Calculations on wurtzite Zn₀.₆₇Mg₀.₃₃O(0001) sandwiched between short-circuited N-terminated MoN(0001) electrodes (8 cation planes thick, ordered alloy with zigzag chains of the rarer cation, NiAs-type MoN strained to fit the film, abrupt single-domain model, at the interface that the polarization points toward) with r²SCAN+rVV10 (remark: not checked against measurements; an electrode reconstructed) yield a surface density of contacts between the film's Zn and the electrode's N of 7.3 per nm², a minimum distance between Zn in the film and N in the electrode of 2.09 Å, an average Zn(film)–N(electrode) contact distance of 2.10 Å, a surface density of contacts between the film's Mg and the electrode's N of 7.3 per nm², a minimum distance between Mg in the film and N in the electrode of 2.27 Å and an average Mg(film)–N(electrode) contact distance of 2.27 Å.